Simulation summary

When Ge3BiGaTe6 [#160] is calculated with r²SCAN (remark: doubtful: the average over energy may be far from the value at the Fermi level itself, and can even change the other way), the mean density of states in a window of roughly ±0.4 eV centred on E_F is 0.328 states/eV per atom.
When Ta3SnSe6 [#193] is calculated with GGA-PBEsol, the mean density of states in a window of roughly ±0.4 eV centred on E_F is 0.307 states/eV per atom.